First-principles data

[r2SCAN meta-GGA] ZrSiO4 [I41/amd], interstitial Zn: distance from the Zn atom to its nearest neighbour, O (charge +2) = 1.91 Å, distance from the Zn atom to its nearest neighbour, O (charge +1) = 1.99 Å, distance from the Zn atom to its nearest neighbour, O (charge 0) = 2.02 Å